Computed values

Task: estimate the hybrid DFT (HSE06) result for a stack of SiO2 on the polar faces of 4H-SiC (interface 1, the Si face, (0001), of 4H-SiC against SiO2) (remark: one small model of the interface; this method missed its lab check).
Answer: valence band offset (VBM of 4H-SiC less that of amorphous SiO2) 2.19 eV and conduction band offset (CBM of amorphous SiO2 less that of 4H-SiC) 2.15 eV

Q: What does harmonic transition-state theory on rev-vdW-DF2 give for the elementary step *Zn(C2H5) + *RhCl(CO)2 → *Zn(C2H5)Cl + *Rh(CO)2 on the Rh(111) surface (remark: this method missed its lab check on barriers; no saddle was found on the path; a reactant or product has no intact minimum)?
A: The lg(kf/s⁻¹) at 200 °C, site-normalised, unit coverages is 11.5, the lg(kf/s⁻¹) at 300 °C, site-normalised, unit coverages is 11.8 and the lg(kf/s⁻¹) at 400 °C, site-normalised, unit coverages is 12.0.

Task: estimate the r2SCAN+rVV10 result for Ce-alloyed polar Pca2₁ ZrO2 with Ce on 6.25% of cation sites ((111) film, +2% epitaxial strain, one Zr30Ce2O64 SQS supercell).
Answer: average AIM (Bader) charge of Ce 2.42 e, average AIM (Bader) charge of Zr 2.69 e and average AIM (Bader) charge of O -1.34 e

Task: estimate the HSE06 on r2SCAN geometries result for an O atom (bonded to 4 In; to 3 In without the defect; 3.94 Å from the defect) at an O vacancy (charge 0; the missing O was bonded to 3 In and 1 Zn; nearest metals In at 1.7 Å, In at 1.9 Å, Zn at 2.2 Å, In at 2.7 Å and In at 3.5 Å) in amorphous mixed oxide of indium, gallium and zinc in the atomic proportions 5:1:3 (remark: such values missed their lab check; a learned potential made the glass).
Answer: ¹⁷O quadrupole coupling constant (C_Q) 3.40 MHz

Q: What does r2SCAN+rVV10 give for the reaction MoCp2H2 → C10H11Mo* + H* (by C-H scission; MoCp2H2 = bis(cyclopentadienyl)dihydridomolybdenum) at a full inhibitor layer of bis(dimethylamino)dimethylsilane (bound by SiMe2(NMe2)2 → SiC4H12N* + C2H6N*; 1.3 per nm²) on W(110) (clean surface) (surface cell area 1.48 nm²) (remark: not checked against measurements; other bonds change too; the inhibitors move aside, over an unknown barrier)?
A: The reaction energy to the adsorbed products, relative to the separated reactants is -0.75 eV.

Q: What does r2SCAN+rVV10 with PBEsol's Born charges and ε∞ give for rutile-structured TiO2 with Sc-for-Ti and F-for-O substitutions (1 and 1, respectively, per 8-f.u. supercell) (Imm2 symmetry, lowest in energy of the configurations tested, zero-stress cell, axes as in ideal rutile (a ≤ b), single domain at constant strain and 0 K) (remark: this method missed its lab check; undoped rutile TiO2 comes out much too soft)?
A: The b-axis large-signal dielectric constant κ for a ±1 MV/cm field swing is 104, the induced polarization along b at 1 MV/cm (stiffer sense) is 9.01 μC/cm2, the stored energy density ∫E dP from 0 to 1 MV/cm along b, on the stiffer side of the P–E curve is 4.43 J/cm³, the induced polarisation along the b axis at 1 MV/cm (softer polarity) is 9.26 μC/cm2 and the dielectric energy density at 1 MV/cm applied in the more easily polarised sense of the b axis is 4.64 J/cm³.

Q: What does scalar-relativistic r2SCAN give for the copper–ruthenium neutral-atom pair in isolation (spin-polarized (unrestricted), lowest state found)?
A: The Nα − Nβ at R = 1.3 Å is 1, the Nα − Nβ at R = 1.4 Å is 1, the Nα − Nβ at R = 1.6 Å is 3, the Nα − Nβ at R = 1.8 Å is 3, the Nα − Nβ at R = 2 Å is 3 and the Nα − Nβ at R = 2.2 Å is 3.

Q: What does DFT (r2SCAN) give for a Si–N defect pair (Si_Ga–N_O) in Ga1 In1 O4 Zn1 in P2/m (Ga and Zn ordered in rows, charge 0, C1 symmetry, local vibrational mode: the highest of 4, shared by the defect's N and Si) (remark: its lab check passed, but had no case like this)?
A: The change in harmonic wavenumber when the defect's silicon-28 atom is replaced by silicon-30 is -8.9 cm^-1 and the ν_harm(¹⁵N) − ν_harm(¹⁴N) for isotopic substitution of the defect N is -19.5 cm^-1.

Task: estimate the r2SCAN on r2SCAN+rVV10 geometries result for a C atom (bonded to 2 H and O) of gaseous formaldehyde (HCHO) (isolated molecular species).
Answer: Bader effective charge of carbon in the ground state 1.04 e and net Bader charge of the core-ionized carbon atom, core-hole charge included 0.09 e

Task: estimate the PBEsol on HSE06 geometries result for a vacancy–Ge defect pair (V_Ga–Ge_Ga) in wurtzite GaN (charge +1, spin 3/2, about C1 symmetry, nucleus: Ga with 4 N at 1.93 to 1.94 Å, 1.94 Å from the atom with the most spin) (remark: the ground state is unsure; the isotropic part lacks core polarization).
Answer: isotropic hf interaction constant a of ⁶⁹Ga -29.3 MHz and ⁶⁹Ga anisotropic hyperfine parameter b (A∥ = a + 2b) 1.10 MHz

Q: What does B3LYP-D4/C-PCM give for the first transition state in the aqueous cleavage of the Si-O bond of Si(OH)2F-OSi(OH)3 (a cluster model of SiO2) by water (helped by H2PO4⁻) (3 further explicit waters, etchant at 1 mol/L, associative path; at this point: Si-O forms)?
A: The Si–O(leaving group) distance is 1.623 Å, the magnitude of the unstable-mode frequency is 131 cm^-1, the interatomic distance r(Si-O) for the developing bond is 2.201 Å and the angle of the bond being formed to the leaving-group bond is 85 °.

Q: What does r2SCAN+rVV10 give for Ca-Hf co-doped h-BN-like GaN (12.5% Ca, 12.5% Hf of cation sites), constrained to be planar (fully relaxed Ga36Ca6Hf6N48 supercell, one special quasi-random structure)?
A: The volume/cation is 24.04 Å3 and the axial ratio c/a is 1.358.

Task: estimate the ωB97M-V//ωB97X-D3(BJ) result for the F⁻ + Sn(NH2)3 dissociation channel of isolated SnF(NH2)3⁻ (remark: not checked against measurements).
Answer: energy of dissociation at 0 K 2.21 eV

Q: What does DD-PBE0 on HSE06 geometries give for a F–C defect pair (F_O–C_O) in m-HfO2 (net charge 0, electron spin 1/2, host O sites with 4 bonds to Hf averaging 2.20 Å and 3 averaging 2.08 Å, symmetry close to C1) (remark: this charge is never the stable one)?
A: The N↑ − N↓ summed over all C atoms is 0.68 electrons, the N↑ − N↓ summed over all F atoms is 0.00 electrons, the N↑ − N↓ summed over all Hf atoms is 0.14 electrons and the N↑ − N↓ summed over all O atoms is 0.18 electrons.

Q: What does DFT (r2SCAN) give for a Ga dangling bond (backed by three N) with Ge in place of the Ga near the interface of Al2SiO5 on GaN(0001) (0.8 Å deep in GaN, interface 1, Ga-face (0001) GaN/Al2SiO5) (remark: one site in one model; not checked against measurements)?
A: The passivation reaction energy (negative if exothermic) exchanging atoms with Ge and α-Ga (Fermi level at mid-gap of GaN) is 1.25 eV.

Task: estimate the r2SCAN+rVV10 result for one CH4 molecule in porous organosilica glass (SiCOH) with Me/Si = 2/3 (simulation cell: Si27C18O45H54) (at one cell's lowest site, centred 2.9 Å from the nearest atom of the undisturbed glass, closest contacts H to H 2.53 Å and H to H 2.57 Å, at rest) (remark: the glass is a bond-switching model).
Answer: net AIM charge on the molecule 0.00 e, maximum intramolecular bond length d_max 1.093 Å, largest single-atom displacement of the glass network 0.12 Å and distortion energy of the glass matrix 0.00 eV

Q: What does hybrid DFT (HSE06) give for an Al-site vacancy in theta-Al2O3 (most favourable atomic arrangement for each defect charge) (remark: not checked against measurements)?
A: The relaxation volume in charge state -1 with the Fermi level at the valence band maximum is -2.5 Å3 and the charge-state -1 relaxation volume, Fermi level pinned to the conduction band edge is -9.7 Å3.

Task: estimate the RPBE ΔSCF on r2SCAN+rVV10 geometries result for an O atom (bonded to C, and to Al and Ru of the surface) of intact adsorbed acetic acid on clean RuAl(110) (adsorbed at an areal density of 1.00/nm²) (remark: its lab check passed, but had no case like this).
Answer: Fermi-referenced O 1s XPS binding energy calibrated to a single measured peak 531.48 eV

Task: estimate the a collision-limit estimate on PBE0-D3(BJ) result for the gas-phase reaction BMe2(OSiMe3) → BMe2 + OSiMe3 (remark: not checked against measurements).
Answer: log10 of an upper bound on the high-pressure rate constant in s⁻¹ at 200 °C -46.6, log10 of an upper bound on the high-pressure rate constant in s⁻¹ at 300 °C -35.0 and log10 of an upper bound on the high-pressure rate constant in s⁻¹ at 400 °C -26.8

Q: What does DD-RSH-CAM give for a B interstitial in molybdenite (MoS2) in P63/mmc?
A: The minimum B–S interatomic distance in charge state +3 is 1.98 Å, the minimum B–S interatomic distance in charge state +1 is 1.87 Å and the minimum B–S interatomic distance in charge state -1 is 1.70 Å.

Task: estimate the r2SCAN-D4//ωB97X-D3(BJ) result for gaseous ReOBr (name: bromooxorhenium) (remark: not checked against measurements; an electronic state is unsure).
Answer: negative-ion vertical detachment energy 2.18 eV

Q: What does DFT-PBEsol give for wurtzite-type AlN substituted with magnesium on 12.5% of the cation sites and compensating nitrogen vacancies on 4.17% of the nitrogen sites (zero stress, single Al42Mg6N46 SQS, monodomain state) (remark: the same calculation in r2SCAN+rVV10 missed its lab check)?
A: The piezoelectric coefficient d33 is 9.1 pm/V, the piezoelectric coefficient d31 is -3.6 pm/V, the piezoelectric coefficient d15 is -4.1 pm/V and the d33,f of a substrate-clamped film along the c axis is 6.50 pm/V.

Task: estimate the DD-PBE0 on HSE06 geometries result for a vacancy–In defect pair (V_Si–In_Si) in diamond cubic Si in Fd-3m (charge -2, spin 1/2, about C2h symmetry, nucleus: Si with 4 Si at 2.35 to 2.37 Å, 2.35 Å from the atom with the most spin, mean of 4 alike).
Answer: net spin within the atom's Voronoi cell 0.018 electrons

Q: What does transition-state theory on r2SCAN+rVV10 give for the reaction Si-CH3 + CH3OH → Si-OCH3 + CH4 of one molecule with one Si-CH3 bond in amorphous hydrogenated silicon carbonitride (a-SiCN:H) containing 39 at.% hydrogen (Si36N22C28H54 model) (scissile bond of 1.87 Å chosen to give a low-energy transition structure, attacked Si center bearing 2 N and 2 C, departing C bearing 3 H and 1 Si, angled 109°, 110° and 114° from that bond) (remark: not checked against measurements; the glass is a bond-switching model; no tunnelling or back reaction)?
A: The lg A at 900 °C (prefactor A in s⁻¹, incl. ZPVE contribution) is 13.6.

Q: What does hybrid DFT (HSE06) give for La3 N6 V2 in I4/mmm (cell and coordinates from the r²SCAN meta-GGA)?
A: The areal ballistic conductance for transport normal to the (001) plane is 0.0312 ×10¹⁵ S/m², the areal ballistic conductance for transport normal to the (100) plane is 0.262 ×10¹⁵ S/m², the areal ballistic conductance for transport normal to the (110) plane is 0.279 ×10¹⁵ S/m², the areal ballistic conductance for transport normal to the (101) plane is 0.257 ×10¹⁵ S/m² and the areal ballistic conductance for transport normal to the (111) plane is 0.276 ×10¹⁵ S/m².

Q: What does DD-PBE0 give for vacant O site in amorphous In–Ga–Zn oxide (In:Ga:Zn = 3:2:1) (average over sites) (remark: a learned potential made the glass; not checked against measurements)?
A: The minimum single-hop barrier for vacancy migration, q = +2 is 0.64 eV.

Task: estimate the harmonic transition-state theory on optB88-vdW//rev-vdW-DF2 result for the reaction MoF* → Mo* + F* on Si-terminated Mo5Si3(110) (remark: the same calculation in rev-vdW-DF2 missed its lab check on barriers).
Answer: log₁₀ of the forward rate constant kf (s⁻¹) at 200 °C -2.6, log₁₀ of the forward rate constant kf (s⁻¹) at 300 °C 0.0, log₁₀ of the forward rate constant kf (s⁻¹) at 400 °C 1.8 and log10(k_rev/s⁻¹) at 300 °C, per site at unit coverages 7.7

Task: estimate the DFT-PBEsol result for the band of the torsion of CH3 bonded to Si (2 modes per cell) at the reacting site after the step C-H* + SiMe3(NMe2) → C-SiMe3* + HNMe2 on diamond(111), with one H on each top C atom (0.9 nm² cell) (remark: not checked against measurements; the product may have lower forms; less sure, as it couples to atoms that were held).
Answer: per-cell infrared absorption intensity for light polarized normal to the surface 0.0 km/mol

Q: What does LAK on r2SCAN geometries give for an In atom (bonded to 6 O; 3.65 Å from the defect) at interstitial H (charge -1; as H on metal; nearest metals Ga at 1.6 Å, Ga at 2.0 Å, Zn at 2.6 Å, Zn at 3.1 Å and In at 3.3 Å) in amorphous mixed oxide of indium, gallium and zinc in the atomic proportions 2:1:3 (remark: such values missed their lab check, which had only other elements; a learned potential made the glass; usually not the lowest form at this charge)?
A: The ¹¹⁵In quadrupole coupling C_Q (eQV_zz/h) is -127 MHz.

Q: What does DFT (LDA) give for an anti-aligned van der Waals bilayer of SnS2 with an AbC bottom layer and a CbA top layer (1 GPa pressure applied perpendicular to the layers, first letter is the lowest site, anion sites in capitals) (remark: not checked against measurements)?
A: The relative stacking energy (enthalpy) with AbC AcB set to zero is 138.53 meV per unit cell and the interlayer gap Δz between the interfacial atomic planes is 3.457 Å.

Task: estimate the detailed balance with unit sticking on r2SCAN+rVV10//rev-vdW-DF2 result for SiCl(CH3)3 adsorbed on Mo(110) (remark: the same calculation in rev-vdW-DF2 missed its lab check on binding energies).
Answer: log10 of the rate constant for desorption in s⁻¹ at 200 °C 8.0, log10 of the rate constant for desorption in s⁻¹ at 300 °C 9.3 and log10 of the rate constant for desorption in s⁻¹ at 400 °C 10.2

Q: What does optB88-vdW//rev-vdW-DF2 give for H* transfer to an acac ligand of Ru(acac)2* giving Ru(acac)* + Hacac* on Ru(0001) (Hacac: acetylacetone (enol), acac: acetylacetonate) (remark: this method puts whole depositions too far uphill)?
A: The ΔE_rxn (species adsorbed separately) is 0.65 eV.